First-principles data

crystal  case  method  remark  binding energy to the surface (negative if bound) [eV]
amorphous SiO2 bearing 4.1 OH per nm², with adsorbed MoCl5  undissociated, 0.69 molecules/nm²  HSE06-D3//r²SCAN+rVV10  the same calculation in r2SCAN+rVV10 missed its lab check; one small patch, and a learned potential made the glass; the surface is metastable, as it has a lower form  -1.05
SiH2(NEt2)2 adsorbed on Si(100)-(2×1), with one OH and one H on each dimer, and every OH on the same side of the row  undissociated, 0.42 molecules/nm²  RPBE-D3//r²SCAN+rVV10  not checked against measurements  -0.74
hexafluorobutadiene adsorbed on fluorinated monoclinic HfO2(001), with 7.6 bridging F per nm²  undissociated, 0.95 molecules/nm²  rev-vdW-DF2//r²SCAN+rVV10  not checked against measurements; one of several forms of this termination; the surface is metastable, as it has a lower form; at best metastable, as a reacted form is lower in r2SCAN+rVV10  -0.34
Ge(NMe2)4 adsorbed on hydroxylated α-Al2O3(0001), with 15.3 bridging OH per nm²  undissociated, 0.73 molecules/nm²  HSE06-D3//r²SCAN+rVV10  not checked against measurements  -1.07